DFT results

We ran r2SCAN on HSE06 geometries on the complex formed by a fluorine interstitial defect and sulfur substituting for carbon in 4H-SiC (4H polytype, charge 0, spin 1/2, on the hexagonal site of C, about Cs symmetry, nucleus: Si with 4 C at 1.88 to 1.89 Å, 2.73 Å from the atom with the most spin) (remark: probably depends on the cell's size; the isotropic part lacks core polarization) and found that its ²⁹Si isotropic hf coupling (Axx + Ayy + Azz)/3 is 5.58 MHz and its axial spin-dipolar term b of the ²⁹Si A-tensor (A∥ = a_iso + 2b) is -2.11 MHz.
We ran r2SCAN+rVV10 on the reaction La* + 3 Cl* + SMe2(g) → La vacancy + LaCl3(SMe2)(g) at a top La atom (originally bonded to 8 Cl) on LaCl₃(10-10) surface (1.96 nm² cell) (remark: not checked against measurements) and found that its energy of the overall reaction per atom removed is 3.82 eV.
When a surface Zn atom (bonded to 3 O, and to C of the adsorbate; 0.3 Å above the adsorbate-free surface's top heavy atom) beside the adsorbed product of the step InMe3 → InMe2* + Me* on wurtzite (B4) ZnO with a bare (10-10) surface (coverage 0.75 per nm²) is calculated with HSE06 ΔSCF on r2SCAN+rVV10 geometries (remark: its lab check passed, but had no case like this; the product may have lower forms), the zinc 2p3/2 core-electron binding energy shift (ΔCEBE) from the same level in the substrate is -0.36 eV.
When an O atom (bonded to 3 Ga; 3.52 Å from the defect) at an O vacancy holding one H (charge +1; as H on metal; the missing O was bonded to 1 In and 3 Ga; nearest metals Ga at 1.9 Å, Ga at 1.9 Å, Ga at 2.2 Å, In at 2.3 Å and Ga at 3.4 Å) in amorphous indium gallium oxide with an atomic In:Ga ratio of 1:2 is calculated with LAK on r2SCAN geometries (remark: such values missed their lab check; a learned potential made the glass; the sign means little, as η is near 1), the ¹⁷O quadrupolar coupling constant C_Q is -3.13 MHz.
When a neutral Se atom on As's site in bare GaAs(111)B surface in its (2×2) phase (1.66 nm² cell) is calculated with rev-vdW-DF2//r2SCAN+rVV10 (remark: r2SCAN+rVV10 missed its lab check; includes a rearrangement of the surface), the ΔE_seg, 5th atomic layer → outermost-layer site bearing an adatom (< 0 if favourable) is -0.28 eV.
We ran HSE06 on a polar-face SiO₂/4H-SiC structure with one C atom near the interface replaced by N (3.9 Å into the 4H-SiC from interface 1, the Si face, (0001), of 4H-SiC against SiO2) (remark: one site in one model; a metastable level; this method missed its lab check) and found that its thermodynamic transition level ε(0/-1) relative to the 4H-SiC valence band maximum is 3.08 eV.
When an unsupported (100) film with a thickness of 1.12 nm, made of TaC [No. 225] (5 atomic layers, 300 K, current along [001]) is calculated with PBEsol on rescaled r2SCAN geometries (remark: not checked against measurements), the G_ball/W is 13.9 G₀/nm, the area-specific ballistic conductance G_bal/A is 0.967 ×10¹⁵ S/m², the ballistic conductance per unit area normalised by its bulk value is 1.02 and the electrical conductivity normalized to the bulk value for the same constant relaxation time is 0.824.
We ran PBE0-D3(BJ)//ωB97X-D3(BJ) on the gas-phase reaction SiI₃OCH₃ + HI → SiI₄ + CH₃OH (remark: the same calculation in ωB97M-V missed its lab check on activation energies) and found that its singlet TS enthalpy relative to isolated reactants (T = 298 K) is 85.3 kJ mol⁻¹.
When one HF molecule in amorphous SiOₓ with x = 1.75 (modelled as Si40O70) (at one cell's lowest site, centred 2.54 Å from the nearest atom of the undisturbed glass, closest contact H to O 1.63 Å, at rest) is calculated with r2SCAN+rVV10 (remark: the glass is a bond-switching model), the net AIM charge on the molecule is -0.04 e, the bond distance within the molecule is 0.958 Å, the maximum displacement magnitude among the glass matrix atoms is 0.18 Å and the E_strain (glass) is 0.10 eV.
We ran PBEsol on rescaled r2SCAN geometries on (0001) cleavage with Ir replacing Ru atoms at the fracture plane in Ru [No. 194] (3.95 Ir per nm² or 1 per 4 primitive cells of the plane, neutral cell, cut between atomic planes 2.13 Å apart) (remark: the same calculation in r2SCAN missed its lab check) and found that its E_seg per Ir atom (bulk → relaxed cleavage surface, negative values weaken cohesion) is -0.21 eV and its relative change in relaxed cleavage energy compared with the pristine crystal is -2.1 %.
We ran r2SCAN+rVV10 with PBEsol's Born charges and ε∞ on the Ruddlesden-Popper phase Ba₃Hf₂O₇ ((001) film at -2% biaxial strain, space group Ccce, the ideal Ruddlesden-Popper cell's axes a ≤ b, single domain at 0 K and fixed strain) (remark: not checked against measurements; its symmetry isn't settled) and found that its Tr(ε_static)/3 is 25.1, its out-of-plane ε(0) is 24.6, its εs along a is 25.3, its static relative permittivity along the b axis is 25.3 and its c-axis static dielectric constant is 24.6.
We ran DD-r2SCAN on gold substituting for germanium in tetragonal GeO₂ (net spin 1 μB at charge 0 and 2 μB at charge -1) (remark: such values missed their lab check) and found that its classical (Franck-Condon) emission energy for radiative electron capture at charge 0 is 0.66 eV, its vertical optical transition energy for electron ionization at q = -1 is 3.11 eV, its photon energy of vertical emission on hole capture at charge -1, if radiative is 1.89 eV and its vertical photoionisation energy for hole release from charge state 0 is 4.33 eV.
When wz-Zn₀.₆₇Mg₀.₃₃O alloyed with Se at an anion fraction of 8.33% (stress-free, one quasi-random Zn32Mg16O44Se4 cell, lowest unconstrained path found for polarization reversal in 48 formula units) is calculated with HSE06 on r2SCAN+rVV10 geometries (remark: not checked against measurements), the ferroelectric switching barrier is 43.6 meV per formula unit.
When an O atom (neighbours Zn at 1.88 Å (which has 4 O), Ga at 1.88 Å (4 O), Ga at 1.90 Å (5 O); 2.03 Å from the defect) at an O vacancy (charge +2; the missing O was bonded to 1 In, 2 Ga and 1 Zn; nearest metals Ga at 1.9 Å, Zn at 2.2 Å, In at 2.3 Å, Ga at 2.4 Å and Ga at 3.5 Å) in amorphous In-Ga-Zn-O (In:Ga:Zn = 1:4:1) is calculated with LAK on r2SCAN geometries (remark: such values missed their lab check; a learned potential made the glass; includes a lasting rearrangement of the glass), the ¹⁷O quadrupolar coupling constant C_Q is 5.94 MHz and the quadrupolar asymmetry parameter ηQ is 0.43.
We ran optB88-vdW//rev-vdW-DF2 on Ir(MeCp)(cod) adsorbed on Ir(211) precovered with 1.1 (MeCp) per nm² (1.82 nm² cell, cod: 1,5-cyclooctadiene) (remark: the same calculation in rev-vdW-DF2 missed its lab check on clean surfaces; an adsorbate's ring lies on the surface, and has nearly left its metal) and found that its ΔE_ads (negative for stable adsorption) is -3.70 eV.
We ran r2SCAN with HSE06 band edges on platinum substituting for scandium in bixbyite Sc₂O₃ (on the 24d site with 6 O neighbours at a mean 2.12 Å) (remark: a charge may not be stable; such peaks were too low in GaN) and found that its emission peak energy for radiative hole capture in charge state -1 is 1.85 eV.
When an unsupported (101) film with a thickness of 1.17 nm, made of Ta₂Si [No. 140] (18 atomic layers, both faces Ta-terminated and cut 0.34 Å above the next Si layer, 300 K, current along [010]) is calculated with r2SCAN (remark: not checked against measurements), the G_ball/W is 4.64 G₀/nm, the area-specific ballistic conductance G_bal/A is 0.307 ×10¹⁵ S/m², the ballistic conductance per unit area normalised by its bulk value is 0.745 and the electrical conductivity normalized to the bulk value for the same constant relaxation time is 0.352.
We ran BEEF-vdW on rev-vdW-DF2 geometries on an ordered monolayer of the thiol C12H23F3S (R-SH → RS* + ½ H2, R = 12,12,12-trifluorododecyl) on clean Rh(111) (4.6 molecules per nm², 2 per cell) (remark: not checked against measurements) and found that its ΔE_rxn per molecule (vs uncoated surface + gas, negative if favourable) is -2.28 eV and its work function of the bare surface is 5.36 eV.
When the aqueous cleavage of the Ge-O bond of GeH(GeH3)2-OH (a cluster model of germanium) by acid hydrolysis with H3O⁺ (3 further explicit waters, etchant at 1 mol/L, associative path) is calculated with LC-ωPBE-D3(BJ)/SMD//B3LYP-D4 (remark: this method missed its lab check; rough, as its top isn't a saddle), the largest free energy barrier at 25 °C measured from the reactants or any preceding minimum is 27.1 kJ mol⁻¹ and the log10 k (Eyring, per bond, k in s⁻¹, 25 °C, 1 M etchant) is 8.0.
We ran r2SCAN+rVV10 on the band of the Mo-O stretch of O bonded to Mo (one mode per cell) at the reacting site after the step O-H* + O-MoO2Cl* → (O)2MoO2* + HCl (earlier: MoO2Cl2 binds at O-H and loses Cl as HCl) on hydroxylated monoclinic HfO₂(-111) with terminal and bridging OH densities of 2.3 and 2.3 nm⁻² respectively (1.3 nm² cell) (remark: not checked against measurements; other bonds also changed, which the equation doesn't show; the product may have lower forms) and found that its IR band intensity per simulation cell (electric field along the surface normal) is 150 km/mol.
When Sr₄Ti₃O₁₀ in the Ruddlesden-Popper structure with 1 substitutional Ba on the Sr sublattice per 2-formula-unit cell (stress-free, space group Amm2, the ideal Ruddlesden-Popper cell's axes a ≤ b) is calculated with r2SCAN+rVV10 (remark: not checked against measurements), the unit cell parameter a is 3.908 Å, the lattice parameter b is 3.908 Å, the unit cell parameter c is 28.160 Å, the cell volume divided by the number of formula units is 215.08 Å3 and the average bond angle at the anions bridging octahedra is 178.8 degrees.
We ran rev-vdW-DF2 on the elementary step Nb(CH₃)₃Cl₂* → Nb(CH₃)₂Cl₂* + CH₃* over the Si termination of NbSi₂(10-12) covered by an additional 13.7 Si atoms per nm² (1.53 nm² cell) (remark: this method missed its lab check on clean surfaces' barriers; an adsorbed state may be short-lived; a ligand has nearly left the adsorbed molecule; the layer has a lower arrangement that the search missed; the barrier may be too high, as the path starts above the reactants' lowest state) and found that its activation energy from the adsorbed reactant is 0.67 eV.
We ran RPBE on hydrogen migration along a Σ5 [001](210) symmetric tilt grain boundary of bcc-Nb (remark: the same calculation in r2SCAN missed its lab check) and found that its segregation energy relative to the most stable site in bulk Nb (negative = favourable) is -0.05 eV.
We ran HISS on interstitial oxygen near the interface between amorphous ZrO₂ and the underlying amorphous Al₂O₃ (5.1 Å into the amorphous Al2O3 from interface 2, bonded to 2 O at charge +2, bonded to 3 Al at charge -2) (remark: one site in one model; the defect moves or rebonds away from this site; not converged with the cell's size; the same calculation in HSE06 missed its lab check) and found that its ε(0/-2) − E_VBM, a-ZrO₂ is 2.43 eV.